{"compound": "Zr₂N", "space_group": "I4₁/amd, tetragonal", "system": "+4.5% biaxial strain in (001), no Poisson relaxation", "method": "PBEsol", "remark": "without LO-TO splitting", "highest phonon wavenumber at q = 0 (without LO–TO splitting) [1/cm]": 529}
{"compound": "CuAlTe₂", "space_group": "R3m, rhombohedral", "system": "uniaxially strained by +4.5% along [1-100]", "method": "r²SCAN", "remark": "without LO-TO splitting", "highest phonon wavenumber at q = 0 (without LO–TO splitting) [1/cm]": 362}